DFT results

Q: What does r2SCAN+rVV10 give for a full inhibitor layer of CF3COOH (bound by CF3COOH + OH* → C2O2F3* + H2O) on methylated a-SiO₂ representing SiOCH, with surface densities of 2.8 nm⁻² for Si-CH₃ and 1.4 nm⁻² for OH (inhibitor coverage 0.7 nm⁻² (molecules), 1.45 nm² cell) (remark: another form might fill its gaps; one patch of a glass that a learned potential made; the slab may have a lower form; this layer may not form)?
A: The mean length of the O-Si bonds to the surface is 1.68 Å, the mean Bader charge of a molecule's largest adsorbed fragment is -0.87 e and the change in the cell's dipole moment from the uninhibited surface (positive if its positive end points outward) is -0.13 e Å.